According to WC, rhombohedral ordered Cd0.2Hg0.2Zn0.6S in R3m, #160 (ε_biax = +0.8% in the (0001) plane) has a mean electron mass of 0.12 electron masses.
According to DFT (r2SCAN), orthorhombic Sc2In3AlN6 in Fmmm, #69 has a mean electron mass of 0.16 electron masses.